Simulation summary

## AlIrMoW [Pmmm]
rev-vdW-DF2 results
remark: doubtful
average v_F: 3.726 10⁵ m/s

## GaY [Cmcm]
hybrid DFT (HSE06) results
remark: doubtful
average v_F: 3.220 10⁵ m/s

## barium diazenide [I4/mmm], on the lattice of SrN2
DFT (r2SCAN) results
remark: doubtful: two programs disagree under PBEsol
average v_F: 6.298 10⁵ m/s

## LaSbSn2 [P4/mmm]
hybrid DFT (HSE06) results
remark: doubtful
average v_F: 7.392 10⁵ m/s